Simulation summary

Formula, System, Functional, Remark, Initial-state In 1s binding-energy shift (relative to its element's mean in the defect-free film) [eV], Initial-state In 1s binding-energy shift (relative to the same atom without the defect) [eV]
non-crystalline In-Zn oxide of metal composition In:Zn = 1:3, "In atom (bonded to 6 O; 2.30 Å from the defect) at interstitial H (charge -1; as a hydroxyl; nearest metals In at 2.3 Å, Zn at 2.4 Å, Zn at 2.6 Å, In at 2.7 Å and Zn at 2.7 Å)", r2SCAN, "not checked against measurements; a learned potential made the glass; it may ionize in a larger cell; metals trap two of the electrons, and in HSE06 such forms are almost never as stable as charge +1; without the cell's charged background, about 0.2 eV higher per unit of positive charge; with the core hole its sign may differ", 0.51, 0.62
amorphous In2O3, "In atom (bonded to 5 O; 3.96 Å from the defect) (the lower in shift of 2 such) at an O vacancy (charge 0; the missing O was bonded to 3 In; nearest metals In at 1.9 Å, In at 2.4 Å, In at 3.1 Å, In at 3.7 Å and In at 3.8 Å)", r2SCAN, not checked against measurements; a learned potential made the glass; the structure isn't a minimum in HSE06; it may ionize in a larger cell; includes a lasting rearrangement of the glass; with the core hole its sign may differ, 0.17, 0.04
melt-quenched amorphous InGaZnO4 (quench rate 270 K/ps), "In atom (bonded to 5 O; to 6 O without the defect; 3.03 Å from the defect) at an O vacancy holding one H (charge +1; as H on metal; the missing O was bonded to 2 In and 2 Zn; nearest metals Zn at 1.7 Å, Zn at 2.0 Å, In at 2.1 Å, In at 3.0 Å and In at 3.5 Å)", r2SCAN, "not checked against measurements; a learned potential made the glass; without the cell's charged background, about 0.2 eV higher per unit of positive charge; with the core hole its sign may differ", 0.22, 0.47
non-crystalline In–Ga–Zn oxide with [In]:[Ga]:[Zn] = 4:2:3, "In atom (neighbours O at 2.07, 2.08, 2.10 and 2.13 Å; nearest metal Ga at 3.12 Å; 2.49 Å from the defect) at interstitial H (charge +1; as a hydroxyl; nearest metals Zn at 2.4 Å, In at 2.5 Å, Zn at 2.5 Å, In at 2.6 Å and In at 2.6 Å)", r2SCAN, "not checked against measurements; a learned potential made the glass; without the cell's charged background, about 0.2 eV higher per unit of positive charge; with the core hole its sign may differ", 0.41, 0.39
non-crystalline In-Ga oxide of metal composition In:Ga = 3:1, "In atom (neighbours O at 2.06, 2.26, 2.30, 2.37 and 2.40 Å; H at 1.73 Å; nearest metal Ga at 2.94 Å; 1.73 Å from the defect) at an O vacancy holding one H (charge +1; as H on metal; the missing O was bonded to 4 In; nearest metals In at 2.1 Å, In at 2.2 Å, In at 2.3 Å, In at 3.0 Å and Ga at 3.3 Å)", r2SCAN, "not checked against measurements; a learned potential made the glass; without the cell's charged background, about 0.2 eV higher per unit of positive charge; with the core hole its sign may differ", 0.64, 0.50
non-crystalline In-Zn oxide of metal composition In:Zn = 1:1, "In atom (bonded to 6 O; 3.91 Å from the defect) at an O vacancy holding two H (charge 0; as two H on metals; the missing O was bonded to 4 In; nearest metals In at 2.1 Å, In at 2.2 Å, In at 2.2 Å, In at 2.3 Å and Zn at 3.5 Å)", r2SCAN, not checked against measurements; a learned potential made the glass; with the core hole its sign may differ, 0.36, 0.06
non-crystalline In–Ga–Zn oxide with [In]:[Ga]:[Zn] = 2:1:1, "In atom (with a share of the trapped electrons; neighbours O at 2.10, 2.27 and 2.53 Å; nearest metal Zn at 2.60 Å; 3.08 Å from the defect) at interstitial H (charge -1; as a hydroxyl; nearest metals In at 2.6 Å, In at 2.6 Å, Ga at 2.6 Å, In at 3.0 Å and In at 3.1 Å)", r2SCAN, "not checked against measurements; a learned potential made the glass; it may ionize in a larger cell; metals trap two of the electrons, and in HSE06 such forms are almost never as stable as charge +1; includes a lasting rearrangement of the glass; without the cell's charged background, about 0.2 eV higher per unit of positive charge; with the core hole its sign may differ", 0.24, -0.03
non-crystalline In-Zn oxide of metal composition In:Zn = 5:1, "In atom (bonded to 5 O; 3.58 Å from the defect) at an O vacancy holding one H (charge +1; as H on metal; the missing O was bonded to 1 In and 2 Zn; nearest metals In at 1.8 Å, Zn at 2.1 Å, Zn at 2.7 Å, In at 3.6 Å and In at 3.6 Å)", r2SCAN, "not checked against measurements; a learned potential made the glass; without the cell's charged background, about 0.2 eV higher per unit of positive charge; with the core hole its sign may differ", 0.24, 0.21
non-crystalline In–Ga–Zn oxide with [In]:[Ga]:[Zn] = 4:1:1, "In atom (bonded to 5 O and 1 H; to 6 O without the defect; 2.25 Å from the defect) at an O vacancy holding one H (charge +1; as H on metal; the missing O was bonded to 3 In and 1 Zn; nearest metals In at 2.0 Å, In at 2.2 Å, Zn at 2.3 Å, In at 2.4 Å and Zn at 3.2 Å)", r2SCAN, "not checked against measurements; a learned potential made the glass; without the cell's charged background, about 0.2 eV higher per unit of positive charge; with the core hole its sign may differ", 0.57, 0.40
non-crystalline In–Ga–Zn oxide with [In]:[Ga]:[Zn] = 10:1:1, "In atom (bonded to 4 O; 3.11 Å from the defect) at an O vacancy (charge +2; the missing O was bonded to 3 In; nearest metals In at 2.3 Å, In at 2.3 Å, In at 2.5 Å, In at 3.1 Å and In at 3.2 Å)", r2SCAN, "not checked against measurements; a learned potential made the glass; without the cell's charged background, about 0.2 eV higher per unit of positive charge; with the core hole its sign may differ", 0.51, -0.12
non-crystalline In–Ga–Zn oxide with [In]:[Ga]:[Zn] = 3:1:2, "In atom (bonded to 6 O; 3.52 Å from the defect) at an O vacancy (charge 0; the missing O was bonded to 1 In, 1 Ga and 2 Zn; nearest metals Ga at 1.7 Å, Zn at 1.8 Å, Zn at 1.9 Å, In at 2.6 Å and Ga at 3.3 Å)", r2SCAN, not checked against measurements; a learned potential made the glass; with the core hole its sign may differ, 0.13, 0.12
non-crystalline In–Ga–Zn oxide with [In]:[Ga]:[Zn] = 2:1:2, "In atom (with a share of the trapped electrons; neighbours O at 2.16, 2.17, 2.20 and 2.25 Å; H at 2.32 Å; nearest metal In at 2.88 Å; 2.04 Å from the defect) at an O vacancy holding one H (charge -1; as H on metal; the missing O was bonded to 2 In, 1 Ga and 1 Zn; nearest metals Zn at 1.9 Å, In at 2.0 Å, In at 2.5 Å, Ga at 2.6 Å and Zn at 3.2 Å)", r2SCAN, "not checked against measurements; a learned potential made the glass; metals trap two of the electrons, and in HSE06 such forms are almost never as stable as charge +1; without the cell's charged background, about 0.2 eV higher per unit of positive charge; with the core hole its sign may differ", 0.50, 0.32